1. AlB2N3 in Cmc21, +1% biaxial strain in the (001) plane: r²SCAN lowest optical phonon at the zone centre (negative if imaginary) 222.8 cm⁻¹, mean lattice thermal conductivity at 300 K 98.02 W/(m K), mean lattice thermal conductivity at 300 K with a single isotope of each element 102.5 W/(m K)